First-principles data

HSE06-D3(BJ)//r2SCAN+rVV10 run on amorphous SiO2 with 4.1 OH per nm², carrying the product of O-H* + MoCl5 → O-MoCl4* + HCl, reaction MoCl4* + H2 → MoHCl3* + HCl, 1.45 nm² cell (remark: not checked against measurements; from a constrained structure, not a true saddle; one patch of a glass that a learned potential made; the precursor's own reaction is doubtful; the slab has a lower form) finished: ΔE_TS (vs. separated reactants) = 0.68 eV
r2SCAN+rVV10//rev-vdW-DF2 run on the reaction ZnCl* + H* → Zn* + HCl* on W(110) (remark: this method puts whole depositions too far uphill) finished: energy change of the surface reaction, each species adsorbed on its own = 2.05 eV
B3LYP-D4/C-PCM run on intermediate in the aqueous cleavage of the Si-Br bond of SiH(SiH3)2-Br (a cluster model of silicon after a halogen's etch) by HF2⁻, 3 further explicit waters, etchant at 1 mol/L, associative path; at this point: adduct finished: Si–Br distance to the leaving group = 2.848 Å, interatomic distance between Si and F in the new bond = 1.744 Å, angle of the new bond relative to the bond to the leaving group = 178 °
transition-state theory on r2SCAN+rVV10 run on H-covered Ge(110), reaction SnCl4(g) + H* → SnCl3* + HCl(g) (exchange with a surface group; the two bonds swap partners) at a surface Ge atom, 1.36 nm² cell (remark: not checked against measurements) finished: log10 of the reaction rate per free site in s⁻¹ from the gas at 1 Torr and 300 °C = -8.2, log10 of the reaction rate per free site in s⁻¹ from the gas at 1 Torr and 400 °C = -6.6, log10 of the reaction rate per free site in s⁻¹ from the gas at 1 Torr and 500 °C = -5.5, log10 of the surface reaction rate constant in s⁻¹, starting from the adsorbed state, at 300 °C = 0.6, log10 of the surface reaction rate constant in s⁻¹, starting from the adsorbed state, at 400 °C = 2.4, log10 of the surface reaction rate constant in s⁻¹, starting from the adsorbed state, at 500 °C = 3.8
r2SCAN on r2SCAN+rVV10 geometries run on free-standing (0001) film of 5 cation layers cut from layered hexagonal (P63/mmc) ZnO, indexed on a 3.4 × 3.4 × 4.4 Å cell, bare (remark: not checked against measurements) finished: surface energy γ (mean of both faces) = 0.54 J/m², energy relative to bulk wurtzite (P63mc) = 254.8 meV per cation, energy of the crystal that it was cut from relative to the bulk wurtzite (P63mc) phase = 118.4 meV per cation, absolute difference in E_vac between the top and bottom surfaces = 0.00 eV
r2SCAN+rVV10//rev-vdW-DF2 run on SiI3OC(CH3)(CHC(CH3)(O))(a) → SiI2OC(CH3)(CHC(CH3)(O))(a) + I(a) on NiSi (111) with Ni/Si termination (remark: not checked against measurements; a lower, chelated state may have been missed) finished: energy change of the surface reaction, each species adsorbed on its own = -1.80 eV
r2SCAN ΔSCF on r2SCAN+rVV10 geometries run on NH/TiN(111) (1 ML, bulk-continuation N sites), surface N atom (bonded to H and 3 Ti, and to Hf of the adsorbate; 0.1 Å above the adsorbate-free surface's top heavy atom; one of 2 alike) beside the adsorbed product of the step N-H* + Hf(NMe2)4 → N-Hf(NMe2)3* + HNMe2, coverage 1.08 per nm² (remark: its lab check passed, but had no case like this; an idealized termination; the product may have lower forms) finished: N 1s binding energy (referenced to the Fermi level, calibrated to one measured line) = 396.92 eV, N 1s core-level shift with respect to the substrate line = -0.30 eV, N 1s CLS in the initial-state approximation, relative to the substrate peak = -0.81 eV, final-state term of ΔE_B(N 1s) relative to the substrate peak = 0.51 eV
DFT-r2SCAN run on Si in Fd-3m, cleavage through a sheet of C on Si sites in the (111) plane, 1.95 C per nm² or 1 per 4 primitive cells of the plane, neutral cell, cut between atomic planes 2.36 Å apart finished: unrelaxed separation energy at an opening displacement of 2.2 Å = 3.153 J/m², rigid separation energy in the large-separation limit = 3.299 J/m²